Within r²SCAN, Au1 Co2 Sn4 (No. 166) (at 2.5 GPa) is found to have a cell parameter a of 4.128 Å, a length of lattice vector c of 26.95 Å, a density of 9.890 g/cm³, a ⟨dNN⟩ of 2.600 Å, a shortest Sn–X distance (X in the first shell) of 2.570 Å and a longest center-to-vertex distance in the Sn coordination polyhedron of 3.158 Å.
Within PET-OMat-S (machine-learned potential), Sb1 Sc1 Y1 (No. 139) is found to have a volume of 26 A^3/atom.